First-principles data

α-cristobalite SiO₂(101) slab with single (Q3) silanols at a coverage of 4.9 nm⁻², Si atom (in SiH3; bonded to 3 H, and to O of the surface) of the adsorbed product of the step O-H* + Si2H6 → O-SiH3* + SiH4, coverage 0.61 per nm²
functional: HSE06 ΔSCF on r2SCAN+rVV10 geometries
remark: its lab check passed, but had no case like this; the product may have lower forms
binding energy Eb of the silicon 2p3/2 level with respect to the vacuum level of the surface without adsorbates (calibrated to one measured line): 107.42 eV
Si 2p3/2 CLS relative to the substrate component: -1.27 eV

Si(100)-(2×1), with one H on each dimer atom, surface Si atom (bonded to 3 Si, and to O of the adsorbate; level with the adsorbate-free surface's top heavy atom) beside reacted trifluoroacetylacetone (enol) (turned into C5H6F3O2 (with H from the slab, on Si)), coverage 0.85 per nm²
functional: HSE06 ΔSCF on r2SCAN+rVV10 geometries
remark: its lab check passed, but had no case like this; other products may be lower
binding energy Eb of the silicon 2p3/2 level with respect to the vacuum level of the surface without adsorbates (calibrated to one measured line): 104.91 eV
Si 2p3/2 CLS relative to the substrate component: 1.00 eV

CoSi₂(111) without adsorbates, its outer trilayer consisting of one Co plane between two Si planes, surface Si atom (bonded to 3 Co, and to N of the adsorbate; 0.2 Å above the adsorbate-free surface's top heavy atom) beside intact adsorbed SiH2(NHtBu)2, coverage 0.91 per nm²
functional: PBEsol ΔSCF on r2SCAN+rVV10 geometries
remark: its lab check passed, but had no case like this; at best metastable, as a reacted form is lower
Si 2p3/2 core-level binding energy relative to EF (calibrated against one experimental peak): 99.58 eV
Si 2p3/2 CLS relative to the substrate component: 0.00 eV

Ir(111), with a quarter layer of O in fcc hollows (2×2), Si atom (in HISi; bonded to H and I, and to O and Ir of the surface) of reacted SiH2I2 (split into HISi (on Ir and O), OH (with O from the slab, with no bond to the surface) and I (on Ir)), coverage 0.98 per nm²
functional: r2SCAN ΔSCF on r2SCAN+rVV10 geometries
remark: its lab check passed, but had no case like this; other products may be lower
Si 2p3/2 core-level binding energy relative to EF (calibrated against one experimental peak): 100.35 eV

bare NiSi(010), in the setting Pnma, whose b is the shortest axis, surface Si atom (bonded to 6 Ni, and to Si of the adsorbate; 1.4 Å below the adsorbate-free surface's top heavy atom) beside reacted SiH2 (split into SiH (on Ni and Si) and H (on Ni)), coverage 0.89 per nm²
functional: RPBE ΔSCF on r2SCAN+rVV10 geometries
remark: its lab check passed, but had no case like this; the thin slab distorts; the surface is metastable, as it has a lower form; other products may be lower
Si 2p3/2 core-level binding energy relative to EF (calibrated against one experimental peak): 99.54 eV
Si 2p3/2 CLS relative to the substrate component: -0.14 eV

(0001) face of beta-Si₃N₄ bearing 6.0 NH₂ and 6.0 NH species per square nanometre, Si atom (bonded to 2 H, and to N of the surface) of intact adsorbed SiH2, coverage 0.67 per nm²
functional: r2SCAN ΔSCF on r2SCAN+rVV10 geometries
remark: its lab check passed, but had no case like this
binding energy Eb of the silicon 2p3/2 level with respect to the vacuum level of the surface without adsorbates (calibrated to one measured line): 103.21 eV
Si 2p3/2 CLS relative to the substrate component: -1.46 eV
initial-state part of BE(Si 2p3/2) − BE(substrate Si 2p3/2): -1.72 eV
final-state contribution to the Si 2p3/2 core-level shift relative to the substrate peak: 0.26 eV

bare C54-TiSi2(001), surface Si atom (bonded to 3 Si and 4 Ti, and to C of the adsorbate; 0.2 Å above the adsorbate-free surface's top heavy atom) beside intact adsorbed acetylacetone (enol), coverage 0.64 per nm²
functional: RPBE ΔSCF on r2SCAN+rVV10 geometries
remark: its lab check passed, but had no case like this; the thin slab distorts; the surface is metastable, as it has a lower form
Si 2p3/2 core-level binding energy relative to EF (calibrated against one experimental peak): 99.49 eV
Si 2p3/2 CLS relative to the substrate component: 0.41 eV

(100)-oriented Si₀.₅Ge₀.₅ with a bare surface (tilted dimers, p(2×2) superstructure), Si atom (in H2ISi; bonded to 2 H and I, and to Ge of the surface) of reacted SiH2I2 (split into H2ISi (on Ge and Si) and I (on Si)), coverage 0.82 per nm²
functional: HSE06 ΔSCF on r2SCAN+rVV10 geometries
remark: its lab check passed, but had no case like this; one random arrangement of the alloy; other products may be lower; less sure, as electrons probably drifted into a level that the hole pulls down
binding energy Eb of the silicon 2p3/2 level with respect to the vacuum level of the surface without adsorbates (calibrated to one measured line): 105.94 eV
Si 2p3/2 CLS relative to the substrate component: 1.71 eV

Ru(0001) with a quarter monolayer of atomic oxygen adsorbed at hcp hollows in a (2×2) arrangement, Si atom (bonded to 2 H and 2 Cl) of intact adsorbed SiH2Cl2, coverage 0.99 per nm²
functional: r2SCAN ΔSCF on r2SCAN+rVV10 geometries
remark: its lab check passed, but had no case like this; at best metastable, as a reacted form is lower
Si 2p3/2 core-level binding energy relative to EF (calibrated against one experimental peak): 102.00 eV

amorphous Al2O3 with 7.2 OH per nm², Si atom (in Br3Si; bonded to 3 Br, and to O of the surface) of reacted SiBr4 (split into Br3HOSi (with OH from the slab, with no bond to the surface) and Br (on Al)), coverage 0.90 per nm²
functional: PBEsol ΔSCF on r2SCAN+rVV10 geometries
remark: its lab check passed, but had no case like this; one small patch, and a learned potential made the glass; the surface is metastable, as it has a lower form; other products may be lower
binding energy Eb of the silicon 2p3/2 level with respect to the vacuum level of the surface without adsorbates (calibrated to one measured line): 107.92 eV

pristine copper (111) substrate, Si atom (bonded to O and 3 C) of intact adsorbed SiMe3(OMe), coverage 1.14 per nm²
functional: r2SCAN ΔSCF on r2SCAN+rVV10 geometries
remark: its lab check passed, but had no case like this; the hole is probably overscreened in this small cell
Si 2p3/2 core-level binding energy relative to EF (calibrated against one experimental peak): 101.23 eV